First-principles data

Compound; Case; Functional; Remark; Energy of the transition state less that on the clean surface, both relative to the gas [eV]
reaction Ru(C2H5)Cp(CO)2* + O* → Ru(C2H4)Cp(CO)2* + OH* on Ru(10-15) precovered with 5.9 O per nm²; slab cell with a surface area of 1.69 nm²; optB88-vdW//rev-vdW-DF2; "the same calculation in rev-vdW-DF2 missed its lab check on clean surfaces' barriers; the layer rearranges into a higher form than its reference, and a lower one may exist; the search may have missed a lower arrangement of the layer; the clean surface was searched harder than the layer; the clean surface's cell may differ in width; it binds differently on the clean surface"; 1.49
the reaction MoCp(CO)2(NO)* → Mo(CO)2(NO)* + (Cp)* on Mo(110) precovered with 11.4 H per nm²; 1.75 nm² cell; rev-vdW-DF2; "this method missed its lab check on clean surfaces' barriers; DFT didn't follow the whole path; the clean surface's value is doubtful"; 2.38